Computed values

Formula  Space group  Case  Theory  Remark  Result
Ba2LaNbO6  C2/m  +1% uniaxial strain along [010]  PET-MAD-S 1.6+D3(BJ) (machine-learned potential)  -  elastic strain energy 0.669 meV per atom; longitudinal stress in uniaxial tension (+) or compression (−) 1.344 GPa
WHfMo2S8 (tungsten hafnium molybdenum sulfide)  P-6m2, No. 187  -  rev-vdW-DF2  -  electronic DOS in a window of about ±0.4 eV centered on the Fermi energy 0.106 states/eV per atom
Ti-V-Ga compound TiV6Ga  Amm2, No. 38  -  GGA-PBEsol  -  E_f -0.1 eV per atom
Ta2P3 (tantalum phosphide)  P-6m2, No. 187  cell parameters taken from Mo2P3  HSE12s  -  calculated bandgap 0.0 eV
Mg2NiN2 (magnesium nickel nitride)  C2/m, No. 12  +3% equibiaxial strain in (001), other strain components zero  MS-B86bl  -  calculated bandgap 0.0 eV
BaSrZnSb2 (barium strontium zinc antimonide)  Cmc21, No. 36  -  GLLB-SC  -  calculated bandgap 0.8 eV
Ag2Al2Se3Te  C2  -  SCAN  doubtful: it includes the strain energy of another functional's geometry  E_f -0.6 eV per atom
Sr-Ni-Cu compound Sr2NiCu  R3m, No. 160  -  optB88-vdW  -  E_f -0.1 eV per atom
NaLiZrF6  P312  -  MS-PBEl  -  calculated bandgap 7.4 eV
MgZrTiO5 (magnesium zirconium titanium oxide)  Cmc21, No. 36  P = 4 GPa  r²SCAN  -  cell volume per atom 12 Å³/atom
Co5Al4Ge (cobalt aluminum germanide)  P4/mmm, No. 123  -  GGA-PBEsol  -  elastic stiffness c13 150.2 GPa; elastic stiffness c33 265.9 GPa; elastic stiffness c44 121.9 GPa; largest single-site spin moment (m_max) 0.551 μ_B; Poisson's ratio νH in the Hill approximation 0.283; longitudinal wave velocity of the polycrystalline aggregate 6.806 km/s
Zr4PN3  Pm-3m, No. 221  -  LDA  -  bulk modulus 228 GPa